| crystal | space group | case | method | result |
|---|---|---|---|---|
| Pd₅Zn₂Si(100) slab | Pbam | 5.4 Å film | r2SCAN meta-GGA | mean density of states in a window of roughly ±0.2 eV centred on EF 0.402 states/eV per atom |
| Ga₂SnBi₂ | I4/mmm | - | DFT (PBEsol) | mean density of states in a window of roughly ±0.2 eV centred on EF 0.450 states/eV per atom |
| TiSi | Cmmm | - | v2-sregTM | mean density of states in a window of roughly ±0.2 eV centred on EF 0.541 states/eV per atom; mean Fermi velocity ⟨vF⟩ 4.362 10⁵ m/s |
| Ti₃Cu₂Ga(110) slab | P4/mmm | 7.9 Å film | DFT-LDA | mean density of states in a window of roughly ±0.2 eV centred on EF 1.326 states/eV per atom |
| TiV2 | P63/mmc | (10-10) surface, 13.0 Å film | r2SCAN+D3(BJ) | mean density of states in a window of roughly ±0.2 eV centred on EF 1.633 states/eV per atom |
| Sc2NbSi2 | P4/mbm | (100) surface, 13.7 Å film | HSE06 hybrid DFT | mean density of states in a window of roughly ±0.2 eV centred on EF 0.672 states/eV per atom |
| PtNi₅ | P4/mmm | - | r2SCAN+rVV10 | mean density of states in a window of roughly ±0.2 eV centred on EF 1.274 states/eV per atom; near-EF spin polarization -75.13 %; largest single-site spin moment (m_max) 0.810 μ_B |
| In3Ga2Te3Se2 | I4/mmm | (100) surface, 8.3 Å film | HSE06 hybrid DFT | mean density of states in a window of roughly ±0.2 eV centred on EF 0.096 states/eV per atom |